First-principles data

Sr₂Ni₃P₄ [No. 115]
functional: HSE06
density of states within about 0.2 eV of the Fermi level: 0.376 states/eV per atom